DFT (PBEsol) run on (1 0 0)-oriented BaMoFeP2 surface (I-4m2), 3.9 Å film finished: mean nearest-neighbor separation = 2.442 Å, slab thickness d between the centres of the outermost atoms = 3.119 Å, shortest interatomic distance d_min = 2.226 Å
v2-sregTM run on Sc6SiGe2Br6 (C2/m) finished: average DOS within approximately ±0.4 eV of the Fermi level = 0.207 states/eV per atom
DFT (PBEsol) run on FePtNi (C2) finished: lowest q = 0 optical phonon frequency ν_opt (minus sign if imaginary) = 92.64 cm⁻¹
r2SCAN meta-GGA run on Sc6In2N (Fm-3m), (111) surface, 10.3 Å film finished: surface energy γ = 1.29 J m⁻²